Compound	Space group	Theory	Absorption cross section per unit volume of a small sphere in water from 400 to 700 nm [μm²/μm³]	Absorption cross section per unit volume of a small sphere in water from 700 to 1350 nm [μm²/μm³]
P3 Pd2 Zr2	C2/m	r²SCAN	14	4.9
Cr1 Mg1 Se2	P4/mmm	r²SCAN	3.9	26
Sc6Ni5	Immm	r²SCAN	20	8.2
Mg3 Sc2 Zr1	P4/mmm	r²SCAN	20	5.7
Co3ZnAl4	P4/mmm	r²SCAN	16	4.8
SrInGa	Imm2	r²SCAN	10	3.8
Cu4 Ga2 Sc1 Ti1	P4/mmm	r²SCAN	13	6.6
Ti1 W1	P21/m	r²SCAN	13	5.1
Au2 Mg1 Zr1	P4/mmm	r²SCAN	23	5.0
TaNi6Zn5	Cmmm	r²SCAN	13	3.8
Hf3 Ru2 Zr1	P4/mmm	r²SCAN	13	4.3
La5CuZn4	P4/mmm	r²SCAN	21	5.4
Nb1 Ni1 Rh1 Ru1	Pmmm	r²SCAN	7.3	2.7
TaNbS	P4/nmm	r²SCAN	16	4.4
Sb1 Se1 U1	P4/nmm	r2SCAN+rVV10	18	5.7
Ir1 Ru1 Si2 Y1	I-4m2	r²SCAN	19	7.0
Ge3 Ni4 Te1	Pmm2	r²SCAN	18	5.2
Rh1 Ta6 W5	Immm	r²SCAN	13	3.9
As2 Ba1 Cu1 Ni1	I-4m2	r²SCAN	22	14
Pd3 Zn2 Zr1	P-3m1	r²SCAN	20	6.4
Ag2 Al5 Sr1	Immm	r²SCAN	10	4.6
CuNb2Te4	C2/m	r²SCAN	11	6.2
Ge1 Mo1 Ti1	Pnma	r²SCAN	11	4.5
Au5 La1 Zn1	I-4m2	r²SCAN	22	5.3
ZrCu2Al2	P4/nmm	r²SCAN	15	7.9
Y2Zn16Si	R3m	r²SCAN	8.0	4.0
Al1 Ni1 Y1	P-62m	r²SCAN	15	7.0
Sc4Cu2AuAl	R-3m	r²SCAN	21	8.7
Pd5Sb2Se2	C2/m	r²SCAN	21	4.2
Al1 Mg3	Imm2	r²SCAN	4.8	1.1
Ge1 Y6 Zn5	Cmmm	r²SCAN	15	4.6
As1 Ge1 Pd2	Pmc21	r²SCAN	16	4.9